Computed values

* α-germanium selenide, tantalum-on-germanium substitution: HSE06 (remark: a charge may not be stable; unreliable, as a larger cell changes the relaxation energy greatly) average vibrational quantum for electron capture by a centre of charge +1 10 meV
* gaseous AsH2(OSiMe3), name: (trimethylsiloxy)arsine: ωB97M-V without VV10//ωB97X-D3(BJ) net dipole moment 1.03 D
* B4 zinc oxide, indium-on-zinc substitution, charge +1, atom: O with 3 Zn at 2.00 to 2.02 Å and 1 In at 2.06 Å, 2.1 Å from the defect: HSE06 ΔSCF on r2SCAN geometries (remark: such values missed their lab check) O 1s BE shift vs. pristine crystal 0.86 eV
* the gas-phase dissociative electron attachment e⁻ + PI3 → PI2 + I⁻: B2GP-PLYP-D3(BJ)//ωB97X-D3(BJ) (remark: not checked against measurements) thermodynamic threshold energy at 0 K -1.05 eV
* Ni adatom on freestanding monolayer 1T-SnS2: dielectric-dependent range-separated hybrid r2SCAN (remark: a charge is only barely stable) preferred charge state when the Fermi level lies at the middle of the band gap 1 e, upper end of the range of stable charges 2 e, most negative stable charge state -1 e
* aqueous [Ru(HSO4)(H2O)5]²⁺ ion, octahedral, doublet, ligand bound by 1 sulfuryl O, protonated at sulfuryl O; ligand, in any protonation state: sulfate: B3LYP-D4/C-PCM with no outer waters bond length from Ru to the ligand's sulfuryl O 2.019 Å, shortest Ru–O(aqua) bond length 2.025 Å, longest Ru–O(H2O) bond 2.090 Å
* W_3/O-TiN(111) (full O layer on the next N sites), no reaction with the surface: RPBE (remark: the same calculation in r2SCAN+rVV10 missed its lab check; rests on an intact structure that is metastable against reacting with the surface; an idealized termination) energy of the heaped or upright form less the flat-lying form 0.29 eV
* amorphous In-Ga-Zn oxide (In:Ga:Zn = 3:1:2), In atom (bonded to 6 O at 2.11 to 2.29 Å), defect-free, quenched sample 6: HSE06 on r2SCAN geometries (remark: such values missed their lab check, which had only other elements; a learned potential made the glass) ¹¹⁵In C_Q -190 MHz
* low-density a-InGaZnO4 (ρ = 5.53 g/cm³), O atom (bonded to 1 In and 3 Zn; 3.70 Å from the defect) at interstitial H (charge +1; as a hydroxyl; nearest metals Ga at 2.3 Å, Zn at 2.6 Å, Zn at 2.9 Å, Zn at 3.6 Å and Zn at 3.6 Å): r2SCAN (remark: not checked against measurements; a learned potential made the glass; includes a lasting rearrangement of the glass; without the cell's charged background, about 0.2 eV higher per unit of positive charge; with the core hole its sign may differ) initial-state O 1s core-level shift (CLS) from the mean O binding energy in the defect-free film -0.04 eV, O 1s binding energy shift in the initial-state approximation, relative to the same atom without the defect -0.03 eV
* V_S near the interface of amorphous HfO2 deposited on monolayer WS2, 1.5 Å into the monolayer WS2 from interface 1, total charge 0, reaction: the S vacancy + H2 → 2 H on its cations: r2SCAN+rVV10 + transition-state theory with a kT/h prefactor (remark: one path at one site in one model; not checked against measurements) log10 k_f (k_f in s⁻¹, ZPE-corrected) at 125 °C 4.9, log10 k_f (k_f in s⁻¹, ZPE-corrected) at 400 °C 8.4, log10 k_r (s⁻¹, ZPE-corrected, T = 125 °C) -0.7, log10 k_r (s⁻¹, ZPE-corrected, T = 400 °C) 5.1
* Ta (space group Im-3m), interstitial C: PBEsol + defect scattering theory Δρ_0/c in the dilute limit 4.81 μΩ cm per at.%
* MoCl2(NH2) + Cl channel of gas-phase MoCl3(NH2) dissociation: CCSD(T)//ωB97X-D3(BJ) (remark: not checked against measurements) bond dissociation energy at 0 K 3.31 eV
* the MnP-type NiSi(010) / Si-terminated fluorite NiSi2(111) junction, listed from the bottom up, matched at 4:9 surface cells, strained by up to 1.7%, each crystal's close-packed rows turned from the last one's by 13°: r2SCAN (remark: this method missed its lab check; an idealized interface) W_adh for NiSi (bottom)/NiSi2 (top) 2.13 J m-2
* a shorted capacitor of polar (Pca21) Hf0.5Zr0.5O2 (001) between Rh(110) electrodes, 8 cation planes thick, ordered alloy, fcc Rh strained to fit the film, abrupt single-domain model, polarization counted from cubic fluorite, planes counted from the interface that the polarization points away from: r2SCAN+rVV10 (remark: not checked against measurements) mean cation Bader charge q_Bader in cation plane 1 2.59 e, mean cation Bader charge q_Bader in cation plane 2 2.67 e, mean cation Bader charge q_Bader in cation plane 3 2.67 e, mean cation Bader charge q_Bader in cation plane 4 2.67 e, mean cation Bader charge q_Bader in cation plane 5 2.67 e, mean cation Bader charge q_Bader in cation plane 6 2.67 e
* a-Al2O3 with a surface OH coverage of 7.2 per nm², reaction Mo(CO)6 → Mo(CO)5* + CO at a full inhibitor layer of aniline (bound by aniline + OH* → C6H6N* + H2O; 4.5 per nm²), 1.11 nm² surface unit cell, gas-phase pressure of 10 Pa: transition-state theory on rev-vdW-DF2//r2SCAN+rVV10 (remark: not checked against measurements; from a constrained structure, not a true saddle; one patch of a glass that a learned potential made; the slab has a lower form; with estimated vibrations) log k (base 10, k in s⁻¹) for the surface reaction from the adsorbed state at 250 °C -63.6
* a-HfO2 with a surface OH coverage of 6.7 per nm², reaction [C4H9S]* + HfCp(NMe2)3 → NMe2* + [C4H9S]Hf(C5H5)(NMe2)2 (HfCp(NMe2)3 = (cyclopentadienyl)tris(dimethylamido)hafnium) at a full inhibitor layer of butanethiol (bound by BuSH + OH* → C4H9S* + H2O; 3.3 per nm²), less one molecule per cell,, 1.19 nm² surface unit cell, gas-phase pressure of 10 Pa: transition-state theory on r2SCAN+rVV10 (remark: not checked against measurements; from a constrained structure, not a true saddle; one patch of a glass that a learned potential made; the constraint may raise the top; the products lie above the transition state; with estimated vibrations) log10 of the pre-exponential factor for the reaction from the adsorbed state in s⁻¹ at 250 °C 11.5, log k (base 10, k in s⁻¹) for the surface reaction from the adsorbed state at 250 °C -0.7
* gaseous GeCl⁻, triplet, anion of: chlorogermylidyne radical: B2GP-PLYP-D3(BJ)//ωB97X-D3(BJ) (remark: the singlet is spin-contaminated, so the true gap is probably about twice this) singlet–triplet electronic energy gap (E_S − E_T) 0.24 eV
* gaseous Ca(O2CH), name: (formato)calcium: binary-encounter-Bethe (BEB) theory on Hartree-Fock orbitals with an ωB97M-V threshold (remark: not checked against measurements) total electron-impact ionization cross section at 8 eV 1.80 Å², total electron-impact ionization cross section at 10 eV 2.77 Å², total electron-impact ionization cross section at 12 eV 3.39 Å², total electron-impact ionization cross section at 15 eV 4.25 Å², total electron-impact ionization cross section at 20 eV 5.47 Å², total electron-impact ionization cross section at 30 eV 7.11 Å²
* aniline adsorbed on Co(0001), with a full layer of H in fcc hollows, coverage 1.19 per nm², intact: r2SCAN+rVV10 slab deformation energy 0.01 eV, adsorbate distortion energy 0.00 eV, adsorbate-surface interaction energy relative to the deformed fragments -0.72 eV, nonlocal dispersion component of E_ads -0.48 eV
* gas-phase reaction HfH4 + NH3 → HfH3(NH2) + H2: transition-state theory on CCSD(T)//PBE0-D3(BJ) (remark: not checked against measurements; the reactants first form a complex; the barrier from the reactants' complex may be much higher) log10 of the pseudo-first-order rate constant in s⁻¹ at 100 Pa of co-reactant and 200 °C 6.1, log10 of the pseudo-first-order rate constant in s⁻¹ at 100 Pa of co-reactant and 300 °C 5.8, log10 of the pseudo-first-order rate constant in s⁻¹ at 100 Pa of co-reactant and 400 °C 5.6
* the gas-phase reaction Co(MeCp)2 + HF → Co(MeCp)F + MeCpH: transition-state theory on r2SCAN-D4//PBE0-D3(BJ) (remark: not checked against measurements; the saddle lies below the separated products; a ground state's spin is unsure; the products need a change of spin; the barrier from the reactants' complex may be much higher) log10 of the pseudo-first-order rate constant in s⁻¹ at 100 Pa of co-reactant and 200 °C -4.4, log10 of the pseudo-first-order rate constant in s⁻¹ at 100 Pa of co-reactant and 300 °C -3.1, log10 of the pseudo-first-order rate constant in s⁻¹ at 100 Pa of co-reactant and 400 °C -2.2
* bixbyite indium oxide, carbon–carbon complex (C_{O}–C_{O}), charge +2, C2 symmetry, atom: the other of the defect's two C, with 1 C and 2 In as neighbours: r2SCAN highest local vibrational mode (LVM) frequency with only this atom allowed to move 1337 cm^-1, single-atom vibrational frequency along the axis of intermediate stiffness with all other atoms frozen 451 cm^-1, ν̃_E (softest axis, all other atoms fixed) 217 cm^-1
* monolayer PtSe2 on a polar monolayer of α-In2Se3-type Ga2Se3, 1×1 on 1×1 cells, the polar layer strained to fit, as the polar layer's dipole switches from away from PtSe2 to toward it: HSE06-D3(BJ) on r2SCAN+rVV10 geometries (remark: not checked against measurements) change in areal energy density 2.09 meV/Å^2, change in electrostatic potential discontinuity (vacuum above the slab minus vacuum below it) 2.708 V
* WSi2 (space group I4/mmm), C11b structure, in tension along [101], other stresses relaxed: PBEsol true stress at 1% tensile strain 5.00 GPa, true stress at 2.5% tensile strain 11.8 GPa, true stress at 5% tensile strain 21.0 GPa, true stress at 7.5% tensile strain 28.1 GPa, true stress at 10% tensile strain 33.3 GPa
* amorphous ternary oxide containing indium and zinc in a mole ratio of 1 to 3, interstitial H (charge 0; as H on metal; nearest metals Zn at 1.6 Å, Zn at 1.7 Å, Zn at 2.8 Å, In at 2.9 Å and Zn at 3.4 Å): r2SCAN (remark: not checked against measurements; a learned potential made the glass; the structure isn't a minimum in HSE06; this form is never the stable one in HSE06) rms EPR linewidth ΔB_rms (whole pattern, In, Ga and H hyperfine structure) 9.0 mT, root-mean-square width of the entire electron spin resonance spectrum arising from indium, gallium and hydrogen hyperfine interactions (neglecting the nucleus that broadens it most) 7.0 mT, spin participation ratio (as a fraction of a cell of about 150 atoms) 0.086
* the gas-phase ion-pair formation e⁻ + ZrCl3(NH2) → ZrCl2(NH2)⁺ + Cl⁻ + e⁻: PBE0-D3(BJ)//ωB97X-D3(BJ) (remark: not checked against measurements) thermodynamic threshold energy at 0 K 8.51 eV
* methylated amorphous SiO2 (a model of SiOCH), with 2.8 Si-CH3 and 1.4 OH per nm², bis(ethylcyclopentadienyl)ruthenium adsorbed on a full inhibitor layer of (dimethylamino)dimethyl(3,3,3-trifluoropropyl)silane (bound by SiMe2(C2H4CF3)(NMe2) + H* → SiC5H10F3* + C2H7N; 0.7 per nm²), 1.45 nm² cell, gas at 10 Pa: transition-state theory on rev-vdW-DF2//r2SCAN+rVV10 (remark: not checked against measurements; one patch of a glass that a learned potential made; the slab may have a lower form; with estimated vibrations) log10 of the equilibrium fractional coverage of the molecular (non-dissociated) precursor state at 250 °C, ignoring its reactions -8.7
* silicon-I, substitutional tellurium, total magnetic moment 0 μB for q = +2 and 1 μB for q = +1: DD-r2SCAN (remark: such values missed their lab check) vertical emission energy for recombination of a conduction band electron with the defect in charge state +2 0.45 eV, E_opt (vertical), electron photoionization to the conduction band from charge +1 0.51 eV, classical (Franck-Condon) emission energy for radiative hole capture at charge +1 0.64 eV, E_abs for hole photoemission to the valence band from q = +2 (vertical) 0.70 eV
* gaseous MoCl5(NMe2): PBE0-D3(BJ) permanent electric dipole moment 5.65 D, HOMO level -8.12 eV, computed H-L gap 3.03 eV, zero-point vibrational correction 232.3 kJ/mol, S⦵(298 K) 494 J/(mol K), harmonic wavenumber of the most intense infrared absorption 372 cm^-1
* reaction Mo(NH2)Cp2* → MoCp2(NH)* + H* on Mo/N-terminated β-Mo2N(001): harmonic transition-state theory on RPBE//rev-vdW-DF2 (remark: the program warned about an electronic state) log₁₀(k_−1/s⁻¹), reverse step, per site with θ = 1 for each reacting adsorbate, T = 300 °C 1.9
* Si3N4(0001) (β phase, NH2: 6.0 nm⁻², NH: 6.0 nm⁻²), O atom (in C10H14IrO4; bonded to C and Ir; one of 4 alike) of the adsorbed product of the step N-H* + Ir(acac)3 → N-Ir(acac)2* + Hacac, adsorbed at an areal density of 0.67/nm²: r2SCAN on r2SCAN+rVV10 geometries (remark: the product may have lower forms) initial-state Bader charge of O (no core hole) -1.11 e, full span of initial-state O 1s XPS shifts within the set of like atoms (highest − lowest) 0.38 eV
* the gas-phase reaction Ir(allyl)(C2H4)2 + NH3 → Ir(NH2)(C2H4)2 + propene: transition-state theory on PBE0-D3(BJ) (remark: not checked against measurements; the saddle lies below the separated products; the barrier from the reactants' complex may be much higher) log10 of the pseudo-first-order rate constant in s⁻¹ at 100 Pa of co-reactant and 200 °C -10.4, log10 of the pseudo-first-order rate constant in s⁻¹ at 100 Pa of co-reactant and 300 °C -8.3, log10 of the pseudo-first-order rate constant in s⁻¹ at 100 Pa of co-reactant and 400 °C -6.8